DFT results

Task: estimate the r2SCAN+rVV10 result for the (10-10) facet of Mg3In2Se6 (magnesium indium selenide) [R3].
Answer: surface energy σ 0.58 J/m2

Q: What does r2SCAN give for the (211) facet of Zr3Ge (zirconium germanide) [P42/n]?
A: The surface energy σ is 1.88 J/m2.

Q: What does r2SCAN give for the (100) facet of La17Sn6VO36 (lanthanum tin vanadium oxide) [P1]?
A: The surface energy σ is 0.69 J/m2.

Task: estimate the r2SCAN result for the (201) facet of WMoNiP3 (tungsten molybdenum nickel phosphide) [C2/m] (nonmagnetic calculation).
Answer: surface energy σ 1.63 J/m2

Task: estimate the r2SCAN+rVV10 result for the (111) facet of La3GaO (lanthanum gallium oxide) [Pm-3m] (remark: perhaps lowered by a distortion).
Answer: surface energy σ 1.14 J/m2

Q: What does r2SCAN+rVV10 give for the (001) facet of BaPb7Ti12O32 (barium lead titanium oxide) [Cm]?
A: The surface energy σ is 0.32 J/m2.

Task: estimate the r2SCAN result for the (10-11) facet of rhombohedral lead niobate [R3m].
Answer: surface energy σ 0.88 J/m2

Q: What does r2SCAN give for the (113) facet of Mg2SeS [P-4m2]?
A: The surface energy σ is 0.77 J/m2.

Q: What does r2SCAN+rVV10 give for the (011) surface of Rb4SnO3 [Pbca]?
A: The surface energy σ is 0.42 J/m2.

Q: What does r2SCAN give for the (110) surface of Th3Ni3As4 [I-43d] (no spin)?
A: The surface energy σ is 1.55 J/m2.

Task: estimate the r2SCAN result for the (001) surface of Y2Rh2In [Immm].
Answer: surface energy σ 1.29 J/m2

Q: What does r2SCAN give for the (111) facet of Ga4SiS4 [Pa-3]?
A: The surface energy σ is 0.67 J/m2.

Task: estimate the r2SCAN result for the (011) facet of intermetallic TaVCo [Amm2].
Answer: surface energy σ 2.88 J/m2

Q: What does r2SCAN+rVV10 give for the (101) surface of CaPdPb [Pnma]?
A: The surface energy σ is 0.87 J/m2.

Q: What does r2SCAN give for the (10-11) facet of α-scandium?
A: The surface energy σ is 1.30 J/m2.

Q: What does r2SCAN give for the (001) facet of CaB2C2 [I4/mcm]?
A: The surface energy σ is 1.39 J/m2.